Simulation summary

Compound  System  Theory  Remark  Result
amorphous InGaZnO4  Ga atom (bonded to 4 O; 3.30 Å from the defect) at an O vacancy (charge +2; the missing O was bonded to 3 In and 1 Ga; nearest metals In at 2.1 Å, Ga at 2.3 Å, In at 2.5 Å, In at 3.0 Å and Ga at 3.3 Å)  r²SCAN  such values missed their lab check; a learned potential made the glass; includes a lasting rearrangement of the glass  ⁷¹Ga quadrupolar coupling constant C_Q 24.2 MHz; η<sub>Q</sub> 0.46
amorphous-phase Ga<sub>2</sub>O<sub>3</sub>  Ga atom (bonded to 4 O at 1.83 to 1.87 Å) (the 2nd highest in coupling of 3 such), quenched, defect-free, sample ID 4  LAK on r²SCAN geometries  such values missed their lab check; a learned potential made the glass  ⁷¹Ga quadrupolar coupling constant C_Q 13.4 MHz
amorphous indium gallium zinc oxide with an atomic ratio of In:Ga:Zn = 1:3:2  Ga atom (bonded to 4 O at 1.83 to 1.87 Å), quenched, defect-free, sample ID 3  LAK on r²SCAN geometries  such values missed their lab check; a learned potential made the glass; the sign means little, as η is near 1  ⁷¹Ga quadrupolar coupling constant C_Q -14.2 MHz